Calculated properties

With HSE06, we obtain for a (001)-oriented GaMgAs surface in C2 (22.5 Å thin film) an electron affinity of 2.95 eV.
Calculations on a two-dimensional structure of PtSSe with r2SCAN yield an electron affinity of 4.50 eV.
Calculations on a (100)-oriented GaHg2CsSe4 surface in I222 (13.3 Å thin film) with PBEsol yield an electron affinity of 3.58 eV.
Calculations on a (100)-oriented LiRbSe surface in P4/nmm (6.8 Å thin film) with HSE06 yield an electron affinity of 1.90 eV.
Calculations on a (100) film of PtSiS (about 9 Å thick, with O for the outermost S) with MS-B86bl yield an electron affinity of 4.74 eV.
With PBEsol+D3(BJ), we obtain for a slab model of the (001) surface of cesium borohydride (film thickness ~14 Å, plane indexed on the ordered lattice) an electron affinity of 1.07 eV.
With r2SCAN, we obtain for a (11-20)-oriented AgScTe2 surface in R3m (6.3 Å thin film) an electron affinity of 4.33 eV.
Calculations on the (11-20) surface of Sr2AsI in R-3m (18.2 Å film) with PBEsol yield an electron affinity of 2.39 eV.
Calculations on the (100) surface of AgCuAl2Se4 in I-42m (11.2 Å film) with PBEsol yield an electron affinity of 5.06 eV.
Calculations on a (010)-oriented AlIn2NP2 surface in Imm2 (9.8 Å thin film) with HISS yield an electron affinity of 4.00 eV.
Calculations on a sheet of 16H polytype of CdI2 in P63mc (2 layers) with r2SCAN+D3(BJ) yield an electron affinity of 3.77 eV.
With sX-LDA, we obtain for a (100)-oriented TlAgI2 surface in I4/mcm (4.1 Å thin film) an electron affinity of 3.65 eV.
Calculations on a (100)-oriented SnCdK2S4 surface in C2 (17.7 Å thin film) with HISS yield an electron affinity of 3.41 eV.
With r2SCAN, we obtain for a (010)-oriented TlK2Br3 surface in Immm (9.8 Å thin film) an electron affinity of 1.63 eV.
Calculations on a two-dimensional structure of CaGe2P2 in R-3m (1-layer slab) with LDA yield an electron affinity of 4.10 eV.
Calculations on a (100)-oriented KRb2OCl surface in Cmcm (8.2 Å thin film) with HSE03 yield an electron affinity of 1.22 eV.
With TASK, we obtain for a two-dimensional structure of W2SeTe3 in Pmc2_1 (2 ML) (remark: doubtful) an electron affinity of 3.14 eV.
Calculations on a two-dimensional structure of Mo4S5Se2Te with SOGGA (remark: doubtful) yield an electron affinity of 3.80 eV.
With r2SCAN, we obtain for a slab model of the (11-20) surface of nickel trifluoride (thickness: approx. 10 Å) an electron affinity of 8.73 eV.
With HSE12, we obtain for a slab model of the (110) surface of iron tetraphosphide (approximately 9 Å thick, with Sb on the outermost P sites) an electron affinity of 3.56 eV.
Calculations on V_Te^{0} (3-fold site) in a sheet of Sb2Te5 (simulation box of 35 atoms) with LDA yield an electron affinity of 4.32 eV.
Calculations on the (010) surface of RuBiSb in P21/c (6.8 Å film) with HSE06 yield an electron affinity of 4.45 eV.
Calculations on a two-dimensional structure of Pt4ZrS5Se5 in Cm (1-layer slab) with SCAN+rVV10 (remark: doubtful) yield an electron affinity of 4.77 eV.
Calculations on a (010)-oriented InAgMg2S4 surface in Cm (6.1 Å thin film) with r2SCAN yield an electron affinity of 4.12 eV.
Calculations on a (010)-oriented BiAsS3 surface in Pnma (3.8 Å thin film) with LDA yield an electron affinity of 3.61 eV.
Calculations on a (100)-oriented ScSeS surface in P-1 (11.2 Å thin film) with r2SCAN+SOC (remark: doubtful: the k-mesh, or the interpolation on it, may be too coarse) yield an electron affinity of 3.96 eV.
With LDA, we obtain for a two-dimensional structure of cobalt(III) chloride in R-3 (1-layer slab) an electron affinity of 5.61 eV.
With HSE06, we obtain for a (10-10) film of Li3LaAs2 (about 11 Å thick, with Cu for the outermost Li) an electron affinity of 4.37 eV.
Calculations on a (100)-oriented Zn2Hg2MgTe5 surface in I-4m2 (8.9 Å thin film) with PBEsol+D3 yield an electron affinity of 3.87 eV.
Calculations on a (11-20)-oriented HgBeS2 surface in R3m (7.5 Å thin film) with MS-PBEl yield an electron affinity of 3.92 eV.
With PBEsol+U, we obtain for a (010)-oriented CoAgF4 surface in Cmmm (7.2 Å thin film) (remark: not the ground state) an electron affinity of 6.41 eV.
Calculations on V_Sn^{0} (site 1 of 4) in a sheet of ZnSn4MgO6 (simulation box of 36 atoms) with PBEsol (remark: doubtful) yield an electron affinity of 4.52 eV.